Task: estimate the optB88-vdW//r²SCAN+rVV10 result for WCl5 adsorbed on a full inhibitor layer of acetylacetone (enol) (bound by Hacac → C5H7O2* + ½ H2; 2.7 per nm²), less one molecule per cell, on bare W(110) slab (slab cell with a surface area of 1.48 nm²) (remark: not checked against measurements).
Answer: energy of molecular adsorption, with negative values meaning bound -5.55 eV

Task: estimate the optB88-vdW//r²SCAN+rVV10 result for GaCl3 adsorbed on OH-terminated amorphous Al2O3 (7.2 OH nm⁻²) (slab cell with a surface area of 1.11 nm²) (remark: not checked against measurements; includes a surface proton's move; one patch of a glass that a learned potential made; the slab has a lower form).
Answer: energy of molecular adsorption, with negative values meaning bound -2.04 eV